Calculated properties

MgO, Na(Mg)-Li(Mg), charge 0, spin 1, about C2v symmetry, nucleus: Mg with 6 O at 2.02 to 2.14 Å, 2.14 Å from the atom with the most spin, mean of 2 alike by HSE (remark: HSE06, which gave the structure, may spread the hole too far; the isotropic part lacks core polarization) => isotropic hyperfine constant a(²⁵Mg) 2.60 MHz, anisotropic ²⁵Mg hyperfine coupling constant b (A∥ = a + 2b) -0.35 MHz